a-InGaZnO4 (low density, 4.75 g/cc), O atom (of a hydroxyl; neighbours Ga at 1.93 Å (which has 4 O), Zn at 2.18 Å (4 O); H at 0.975 Å; 0.98 Å from the defect) at interstitial H (charge +1; as a hydroxyl; nearest metals Ga at 2.4 Å, Zn at 2.5 Å, Zn at 2.7 Å, Zn at 2.7 Å and Zn at 3.2 Å), 1 eV line broadening, absolute energy scale set by the measured peak of ZnO; LAK with a full core hole on r²SCAN geometries (remark: not checked against measurements; a learned potential made the glass); O K-edge XAS peak cross-section (1st of 2 peaks) 1.34 Mb; O K-edge XAS intensity at the top of peak 2 of 2 (as a cross section) 1.11 Mb